With PBEsol, we obtain for alpha-lithium antimonide a lowest optical phonon at the zone centre (negative if imaginary) of 54.01 cm⁻¹, a mean electronic relative permittivity of 8.328 and a long-wavelength refractive index (mean over directions) of 2.886.
With PBE+D3(BJ), we obtain for SbBr3 (space group C2/m) (-0.8% uniaxial strain along [100]) a lowest optical phonon at the zone centre (negative if imaginary) of 13.72 cm⁻¹.
Calculations on InAl3As4 (space group P-43m) (+2.25% uniaxial strain along [001], other dimensions held) with PBE yield a lowest optical phonon at the zone centre (negative if imaginary) of 70.79 cm⁻¹.
Calculations on BaCu₂S₂ (space group I4/mmm) (under uniaxial strain of +1% in the [100] direction) with PBEsol yield a lowest optical phonon at the zone centre (negative if imaginary) of 75.68 cm⁻¹.
Calculations on Cs₂RbF₃ (space group I4/mmm) ((110)-plane biaxial strain: -1.2%) with PBE yield a lowest optical phonon at the zone centre (negative if imaginary) of 36.28 cm⁻¹ and a mean electronic relative permittivity of 2.241.
Calculations on RuMnCoSi (space group F-43m) with PBEsol yield a lowest optical phonon at the zone centre (negative if imaginary) of 228.2 cm⁻¹.
Calculations on TiZrVSi6 (space group P2) with PET-OMat-S (machine-learned potential) yield a lowest optical phonon at the zone centre (negative if imaginary) of 122.6 cm⁻¹.
Calculations on Ge5Si3 (space group P3m1) (+1% biaxial strain in the (0001) plane) with PBE yield a lowest optical phonon at the zone centre (negative if imaginary) of 56.27 cm⁻¹.
Calculations on ordered AlP₀.₅As₀.₂₅Sb₀.₂₅ (space group P-42m) (under uniaxial strain of -3.6% in the [110] direction) with LDA yield a lowest optical phonon at the zone centre (negative if imaginary) of 80.47 cm⁻¹.
With GFN1-xTB (tight binding), we obtain for Al4PAs3 (space group Amm2) a lowest optical phonon at the zone centre (negative if imaginary) of 47.90 cm⁻¹.
Calculations on zincblende Si₀.₅Ge₀.₅ ((110)-plane biaxial strain: -0.8%) with PBEsol yield a lowest optical phonon at the zone centre (negative if imaginary) of 409.2 cm⁻¹.
Calculations on ordered Ta₀.₄Nb₀.₆N (space group P-6m2) with PET-MAD-S 1.6 (machine-learned potential) yield a lowest optical phonon at the zone centre (negative if imaginary) of 86.51 cm⁻¹.
Calculations on wurtzite cadmium telluride with PBEsol yield a lowest optical phonon at the zone centre (negative if imaginary) of 27.47 cm⁻¹.
With PBE, we obtain for fluorite-type CoSi2 (space group Fm-3m) (+1.5% biaxial strain in the (001) plane) a lowest optical phonon at the zone centre (negative if imaginary) of 306.2 cm⁻¹.
Calculations on Li₂SnWO₆ (space group P4/m) with PET-OMAD-S (machine-learned potential) yield a lowest optical phonon at the zone centre (negative if imaginary) of -198.7 cm⁻¹.
Calculations on ordered In₀.₂₅Ga₀.₇₅Te₀.₂₅Se₀.₇₅ (space group P3m1) ((0001)-plane biaxial strain: +0.75%) with PBE+D3(BJ) yield a lowest optical phonon at the zone centre (negative if imaginary) of 18.65 cm⁻¹.
Calculations on tausonite (STO) (under uniaxial strain of +1.6% in the [111] direction) with PBEsol (remark: doubtful) yield a lowest optical phonon at the zone centre (negative if imaginary) of -110.3 cm⁻¹.
Calculations on MgAu₃ (space group P6₃/mmc) with PET-OMat-S (machine-learned potential) yield a lowest optical phonon at the zone centre (negative if imaginary) of 47.10 cm⁻¹.
With PET-OMat-S (machine-learned potential), we obtain for TiRuNiPt (space group P4mm) a lowest optical phonon at the zone centre (negative if imaginary) of 103.3 cm⁻¹.
With PBEsol, we obtain for GaBP₂ (space group R3m) a lowest optical phonon at the zone centre (negative if imaginary) of 123.2 cm⁻¹.
Calculations on ordered AlAs₀.₅Sb₀.₅ (space group P-4m2) ((001)-plane biaxial strain: +3%) with SevenNet-l3i5 (machine-learned potential) yield a lowest optical phonon at the zone centre (negative if imaginary) of 82.49 cm⁻¹.
Calculations on SrZnF₄ (space group P4/mmm) with PBEsol yield a lowest optical phonon at the zone centre (negative if imaginary) of -95.38 cm⁻¹.
Calculations on gamma′-trinickel aluminide (space group Pm-3m) with PET-OMat-S (machine-learned potential) yield a lowest optical phonon at the zone centre (negative if imaginary) of 205.3 cm⁻¹.
With PBEsol, we obtain for silver copper sulfide (space group Cmcm) ((001)-plane biaxial strain: +1.5%) (remark: doubtful: it relaxed to a cell whose proportions differ from the given one's by over 8%) a lowest optical phonon at the zone centre (negative if imaginary) of 17.81 cm⁻¹.
With optB88-vdW, we obtain for ordered Ge₀.₃₇₅Si₀.₆₂₅ (space group Cmm2) (6 GPa) a lowest optical phonon at the zone centre (negative if imaginary) of 84.42 cm⁻¹.
Calculations on Zr₃Si₅C₄Ge₄ (space group Pm) with PET-OMAD-S (machine-learned potential) yield a lowest optical phonon at the zone centre (negative if imaginary) of 46.24 cm⁻¹.
Calculations on ordered Na₀.₅Li₀.₅Cl₀.₅Br₀.₅ (space group R3m) (1.5 GPa) with PBE yield a lowest optical phonon at the zone centre (negative if imaginary) of 91.93 cm⁻¹, a mean electronic relative permittivity of 2.967, a long-wavelength refractive index (mean over directions) of 1.722 and a birefringence (extraordinary less ordinary index) of -0.012.
With PBEsol, we obtain for BiCuSeO (space group P4/nmm) a lowest optical phonon at the zone centre (negative if imaginary) of 52.86 cm⁻¹.
Calculations on Ga2Al2PAs3 (space group P-4m2) (-0.5% biaxial strain in the (001) plane) with r2SCAN yield a lowest optical phonon at the zone centre (negative if imaginary) of 76.08 cm⁻¹, a mean electronic relative permittivity of 9.315 and a long-wavelength refractive index (mean over directions) of 3.052.
With rVV10, we obtain for ordered Sn₀.₅Ge₀.₅S (space group Pmn2₁) a lowest optical phonon at the zone centre (negative if imaginary) of 39.96 cm⁻¹.
With LDA, we obtain for Zn₂PBr (space group R3m) a lowest optical phonon at the zone centre (negative if imaginary) of 47.82 cm⁻¹.
With SevenNet-l3i5 (machine-learned potential), we obtain for CsGe3P3 (space group Pmc21) (remark: doubtful: it relaxed to a cell whose proportions differ from the given one's by over 8%) a lowest optical phonon at the zone centre (negative if imaginary) of 25.30 cm⁻¹.